Simulation summary

compound & symmetry & case & measured & functional & remark & result \\
\hline
cubic barium metatitanate & - & - & band gap 3.41 eV (thermal gap from high-temperature equilibrium conductivity (above 600 C), conductivity minimum vs PO2) & DFT-PBEsol & - & calculated smallest valence-to-conduction band gap at the same k-point 1.905 eV \\
O4 Si1 Sn1 & C2 & ε$_{biax}$ = +3% in the (100) plane, all other strains zero & - & DFT-PBE & - & E$_{strained}$ − E$_{unstrained}$ 4.916 meV/atom; average in-plane stress (tensile positive) 1.638 GPa \\
HfNb2CrC4 & R3m & - & - & LAK & doubtful: the run may have ended in a false, metastable or unconverged electronic or spin state & mean density of states in a window of roughly ±0.2 eV centred on E$_F$ 0.611 states/eV per atom; spin polarisation of the electronic states near the Fermi level -5.94 %; largest single-site spin moment (m$_{max}$) 0.265 μ_B \\
Mo3 O8 W1 & Cmmm & - & - & DFT-PBE & - & density ρ 7.379 g cm⁻³; average distance from each atom to its closest neighbor 1.990 angstrom; lattice constant a 6.996 angstrom; cell length b 7.016 angstrom; c lattice constant 5.499 angstrom; average Mo-site bond length (6 nearest neighbors) 2.039 angstrom \\